Crystal  Symmetry  System  Functional  Remark  Result
orthorhombic TaIr  No. 51  -  r²SCAN  not checked against measurements; the phonons aren't converged; the lattice has imaginary phonons at 295 K in one or more functionals  product ρλ of resistivity and mean free path (constant mean free path, along a) 11.6 ×10⁻¹⁶ Ω m²; product ρλ of resistivity and mean free path (constant mean free path, along b) 6.58 ×10⁻¹⁶ Ω m²; product ρλ of resistivity and mean free path (constant mean free path, along c) 10.0 ×10⁻¹⁶ Ω m²; product ρλ of resistivity and mean free path (constant mean free path, averaged over directions) 8.89 ×10⁻¹⁶ Ω m²
orthorhombic ReCoB  No. 62  -  GGA-PBEsol  not checked against measurements; the lattice has imaginary phonons at 295 K in one or more functionals  product ρλ of resistivity and mean free path (constant mean free path, along a) 23.4 ×10⁻¹⁶ Ω m²; product ρλ of resistivity and mean free path (constant mean free path, along b) 8.65 ×10⁻¹⁶ Ω m²; product ρλ of resistivity and mean free path (constant mean free path, along c) 18.5 ×10⁻¹⁶ Ω m²; product ρλ of resistivity and mean free path (constant mean free path, averaged over directions) 14.1 ×10⁻¹⁶ Ω m²
tetragonal Li2Sn5  No. 127  r2SCAN structure  r²SCAN  -  product ρλ of resistivity and mean free path (constant mean free path, along a) 10.6 ×10⁻¹⁶ Ω m²; product ρλ of resistivity and mean free path (constant mean free path, along c) 10.1 ×10⁻¹⁶ Ω m²; product ρλ of resistivity and mean free path (constant mean free path, from the conductivity's mean over directions) 10.4 ×10⁻¹⁶ Ω m²